Computed values

MgAgAs-type ScAuSn, +3% [001] uniaxial strain by DFT-PBE -> energy difference ΔE with respect to the unstrained lattice 5.196 meV atom⁻¹, longitudinal stress in uniaxial tension (+) or compression (−) 2.385 GPa
trigonal RhCu [P3m1] by DFT-PBEsol -> formation energy per atom 0.06 eV per atom
TiWCo3Al3 [P-4m2] by DFT-PBEsol -> computed VBM–CBM gap 0.00 eV
CuPt-type InGaAs2 by DFT-PBEsol (remark: without LO-TO splitting) -> ω_max(Γ) 246 cm⁻¹